Calculated properties

We ran MACE-MPA-0 (machine-learned potential) on MoGeNi in I4mm, tetragonal and found that its lowest optical phonon at the zone centre (negative if imaginary) is 80.38 cm⁻¹.
We ran DFT (PBEsol) on MgHgS2 in R3m (-3% biaxial strain in the (0001) plane) and found that its lowest optical phonon at the zone centre (negative if imaginary) is 38.69 cm⁻¹.
We ran DFT (PBEsol) on ordered Sc0.5In0.5N in R-3m, rhombohedral (ε_biax = +3.6% in the (0001) plane, all other strains zero) and found that its lowest optical phonon at the zone centre (negative if imaginary) is 105.3 cm⁻¹.
We ran MACE-MPA-0 (machine-learned potential) on Ti3Cu2Al2 in I4mm, tetragonal and found that its lowest optical phonon at the zone centre (negative if imaginary) is 91.53 cm⁻¹.
We ran MACE-MPA-0 (machine-learned potential) on ZrGeSiO6 in P2 and found that its lowest optical phonon at the zone centre (negative if imaginary) is -85.41 cm⁻¹.
When CuPbO2 in P4mm, tetragonal is calculated with vdW-DF-cx (remark: doubtful: it relaxed to a cell whose proportions differ from the given one's by over 8%), the lowest optical phonon at the zone centre (negative if imaginary) is 51.80 cm⁻¹.
When Si2GeSn in P3m1 (-0.75% uniaxial strain along [1-100]) is calculated with GFN1-xTB (tight binding), the lowest optical phonon at the zone centre (negative if imaginary) is 49.45 cm⁻¹.
When AlGa2PAs2 in Imm2, orthorhombic is calculated with GFN1-xTB (tight binding), the lowest optical phonon at the zone centre (negative if imaginary) is 63.60 cm⁻¹.
When H4MgZnO4 in C2/m, monoclinic (+0.75% uniaxial strain parallel to [010]) is calculated with PET-OMat-S+D3(BJ) (machine-learned potential), the lowest optical phonon at the zone centre (negative if imaginary) is 142.6 cm⁻¹.
When hafnium orthosilicate in Cmmm, orthorhombic is calculated with SevenNet-l3i5 (machine-learned potential), the lowest optical phonon at the zone centre (negative if imaginary) is 162.0 cm⁻¹.
When YGa2Al2N5 in Cm, monoclinic is calculated with PET-OMAD-S+D3(BJ) (machine-learned potential), the lowest optical phonon at the zone centre (negative if imaginary) is 147.4 cm⁻¹.
We ran DFT (PBE) on LaReSbBi in I4/mmm, tetragonal and found that its lowest optical phonon at the zone centre (negative if imaginary) is -89.13 cm⁻¹.